In$_3$AlAs$_4$ (P-43m, no. 215), gadolinium atom occupying an indium lattice site, alloy with ordered site occupancies / r²SCAN+rVV10 / Bader charge of the Gd atom (defect charge 0) 1.70 e